Simulation summary

[hybrid DFT (HSE06)] monoclinic ZrO2 [P21/c], N on O's site next to Sr on Zr's site, charge +2, spin 1/2, on the O site with 3 Zr at a mean 2.09 Å, about C1 symmetry, nucleus: Sr with 7 O at 2.28 to 3.05 Å, part of the defect, 3.39 Å from the atom with the most spin: ⁸⁷Sr QCC (eQV_zz/h) = 131 MHz, asymmetry of the EFG tensor = 0.55, ∫(ρ↑ − ρ↓) dV over the atom's Voronoi cell = 0.001 electrons
[hybrid DFT (HSE06)] ferroelectric orthorhombic hafnia, Sr-on-Hf substitution adjacent to a Sr-on-Hf substitution (SrHf–SrHf), charge -1, spin 1/2, about C1 symmetry, nucleus: Sr with 8 O at 2.31 to 3.12 Å, part of the defect, 3.35 Å from the atom with the most spin (remark: the electron may be partly the host's own): ⁸⁷Sr QCC (eQV_zz/h) = -60.9 MHz, asymmetry of the EFG tensor = 0.76, ∫(ρ↑ − ρ↓) dV over the atom's Voronoi cell = 0.000 electrons